First-principles data

compound; symmetry; case; method; remark; result
amorphous Al2O3 with 7.2 OH per nm²; -; "C atom (bonded to 3 H and C; one of 2 alike) of intact adsorbed Hf(MeCp)2Me(OMe), coverage 0.45 per nm²"; PBEsol ΔSCF on r2SCAN+rVV10 geometries; "its lab check passed, but had no case like this; one small patch, and a learned potential made the glass; the surface is metastable, as it has a lower form; a bond of the surface opens"; C 1s BE (vs. E_vac of the adsorbate-free surface, one-point calibration to experiment) 289.97 eV
wurtzite-type GaN with chromium substituted on 16.7% of the cation sites; -; stress-free, one quasi-random Ga40Cr8N48 cell; HSE06; "the same calculation in r2SCAN+rVV10 missed its lab check; the cell is held, and may deform if free"; "high-frequency relative permittivity ε∞ perpendicular to c 6.04; optical dielectric constant along the c-axis 6.02"
AuAl2; Fm-3m; Na migration by the vacancy mechanism, on Al's site, paired with a vacancy of Al, rich limits set by the pure elements or spontaneous vacancies, ignoring other compounds; PBEsol on r2SCAN geometries; "the same calculation in r2SCAN missed its lab check; diffusion in real samples may be far faster"; "diffusion activation energy at the equilibrium vacancy concentration under Au-rich conditions 1.95 eV; diffusion activation energy at the equilibrium vacancy concentration under Al-rich conditions 2.63 eV"
C; Fd-3m; S on C's site, net spin 0 μB at charge 0 and 1 μB at charge -1; DD-r2SCAN; -; "ΔQ in the one-dimensional configuration coordinate diagram (0/-1) 0.62 amu^½ Å; ΔR_max between charge states 0 and -1 0.09 Å"
tetragonal MoSi2 (molybdenum disilicide); No. 139; self-supporting film (orientation (101), thickness 1.19 nm), 12 atomic layers, both faces Si-terminated and cut 0.99 Å above the next Mo layer, with 7.4 H atoms/nm² adsorbed in an ordered layer on the top face, 300 K, current along [010]; r2SCAN; not checked against measurements; "ballistic conductance per unit width for a Fermi level shift of -0.2 eV 6.09 G₀/nm; ballistic conductance per unit width for a Fermi level shift of -0.1 eV 5.67 G₀/nm; ballistic conductance per unit width for a Fermi level shift of +0.1 eV 4.35 G₀/nm; ballistic conductance per unit width for a Fermi level shift of +0.2 eV 4.39 G₀/nm"
beta-silicon nitride; No. 176; Ge_Si-H_i pair, net spin 1 μB at charge -2 and 0 μB at charge -3, in a metastable form at charge -3; HISS; "it has rearranged away from the named sites; one charge is never the lowest (negative U); the pair isn't bound at some charges; such barriers missed their lab check, and real ones can be far lower"; "classical barrier for electron capture at charge state -2 (configuration-coordinate diagram) 0.21 eV; electron capture barrier from Marcus theory (initial charge state -2) 0.19 eV"
second transition state in the aqueous cleavage of the Si-O bond of Si(OH)3-OAl(OH)3⁻ (a cluster model of a silicate of Al) by F⁻; -; "3 further explicit waters, etchant at 1 mol/L, associative path; at this point: H transfer"; B3LYP-D4/C-PCM; continuum solvation is poor at so high a charge; "distance between the central Si and the leaving O 1.849 Å; magnitude of the imaginary frequency ν‡ 192 cm-1"
the reactant complex of the gas-phase ligand exchange TaH3Cp2 + AlCl3 → TaH3CpCl + AlCpCl2; -; singlet; r2SCAN-D4//ωB97X-D3(BJ); not checked against measurements; H − H(separated reactants) at 298 K -125.6 kJ/mol